Calculated properties

rev-vdW-DF2//r2SCAN+rVV10 predicts that the reaction [C4H9S]* + AlEt3 → Et* + [C4H9S]AlEt2 (AlEt3 = triethylaluminium) at a full inhibitor layer of butanethiol (bound by BuSH → C4H9S* + ½ H2; 5.9 per nm²), less one molecule per cell, on bare Mo(110) (1.54 nm² cell) (remark: not checked against measurements) has a reaction energy to the adsorbed products, relative to the separated reactants of 0.87 eV.
RPBE on r2SCAN geometries predicts that the (111) intrinsic stacking fault in a random fcc Cu₀.₆₆₇Zn₀.₃₃₃ alloy (no segregation) (remark: the same calculation in r2SCAN missed its lab check) has a SFE of 1.7 mJ/m².
ωB97M-V//ωB97X-D3(BJ) predicts that CoBr(g) + e⁻ → Co(g) + Br⁻(g) (remark: not checked against measurements; the double hybrid and the other functionals disagree) has a minimum energy thermochemically required for the reaction at 0 K of 0.34 eV.
transition-state theory on optB88-vdW//r2SCAN+rVV10 gives the reaction N-H* + Ru(EtCp)2 → N-Ru(EtCp)* + EtCpH (Ru(EtCp)2 = bis(ethylcyclopentadienyl)ruthenium) at a full inhibitor layer of acetylacetone (enol) (bound by Hacac + NH2* → C5H7O2* + NH3; 3.4 per nm²) on amorphous Si₃N₄ with 4.3 NH₂ and 4.3 NH per 100 Å² of surface (A = 1.16 nm², P = 10 Pa) (remark: not checked against measurements; from a constrained structure, not a true saddle; its edge-sharing tetrahedra may be unusually reactive; one patch of a glass that a learned potential made; the slab has a lower form; with estimated vibrations) an Arrhenius parameter Ea for the rate constant from the adsorbed state at 250 °C of 6.25 eV, a log10 of the rate constant from the adsorbed state in s⁻¹ at 250 °C of -47.2 and a log10 of the probability of reaction per gas-surface collision at 250 °C of -57.4.
LAK ΔSCF on r2SCAN geometries gives a Zn atom (neighbours O at 1.93, 1.94, 1.94 and 2.33 Å; nearest metal Ga at 2.82 Å; 2.37 Å from the defect) at an O vacancy (charge +2; the missing O was bonded to 2 Ga and 1 Zn; nearest metals Ga at 2.1 Å, Zn at 2.4 Å, Zn at 3.1 Å, Ga at 3.2 Å and Zn at 3.5 Å) in amorphous 1:1:2 indium-gallium-zinc oxide (remark: not checked against measurements; a learned potential made the glass; without the cell's charged background, about 0.2 eV higher per unit of positive charge) a Zn 2p chemical shift in binding energy, referenced to the average of all Zn sites in the defect-free film of 0.50 eV.
r2SCAN predicts that the Ru-Al compound RuAl (Pm3̄m, No. 221) (under uniaxial strain perpendicular to (110), in-plane lattice parameters fixed) (remark: run without spin, though a magnetic state lies lower at the highest stress) has a length of the most stretched Ru–Al bond at 15% tensile strain of 2.846 Å.
RPBE//rev-vdW-DF2 gives the H-transfer step from adsorbed CH₃C(CH₃)OH to the Co(0001) surface, CH₃C(CH₃)OH* → CH₃C(CH₂)OH* + H* (remark: not checked against measurements) a reaction energy relative to isolated adsorbed species, without coadsorbate interactions of -0.36 eV.
optB88-vdW//rev-vdW-DF2 gives Rh(111) with adsorbed AlF (remark: the same calculation in rev-vdW-DF2 missed its lab check) an adsorption energy, with more negative values meaning stronger binding of -3.13 eV and a formation energy referenced to solid Al and gas-phase HF and H₂ of -3.28 eV.